{"compound": "HfTiTeSe3", "system": "sheet", "method": "AM05", "remark": "doubtful: it includes the strain energy of another functional's geometry", "energy of mixing from HfTiSe4 and HfTiTe4 as such sheets [meV/atom]": 2.781}